Calculated properties

compound, system, method, remark, result
gas-phase negative ion formation via e⁻ + CF3CH2OCF2CHF2 → CHF2CF2OCHCF3 + H⁻, "parent molecule: 1,1,2,2-tetrafluoroethyl 2,2,2-trifluoroethyl ether", ωB97M-V//ωB97X-D3(BJ), not checked against measurements, thermochemical onset at 0 K 3.47 eV
gas-phase dissociation WF5(OEt)⁺ → WF5⁺ + OEt, -, ωB97M-V//ωB97X-D3(BJ), not checked against measurements; a structure keeps a stray imaginary mode; the ion is at best metastable, energy of dissociation at 0 K 2.11 eV